Computed values

At the PBE0-D3(BJ)//ωB97X-D3(BJ) level, gaseous FeO⁺ (sextet, cation of: iron monoxide) (remark: the quartet is spin-contaminated, so the true gap may differ much) shows a ΔE$_{elec}$ (quartet − sextet) of 0.33 eV.
At the r2SCAN on r2SCAN+rVV10 geometries level, a surface Ir atom (bonded to 9 Ir, and to Cl of the adsorbate; 1.2 Å below the adsorbate-free surface's top heavy atom) beside intact adsorbed AlMe2Cl on p(2×2)-O/Ir(111) (0.25 ML, fcc hollow) (coverage 0.98 per nm²) (remark: at best metastable, as a reacted form is lower) shows a ground-state Bader charge of Ir of 0.09 e and a final-state Bader charge of Ir, including the core-hole charge of -0.08 e.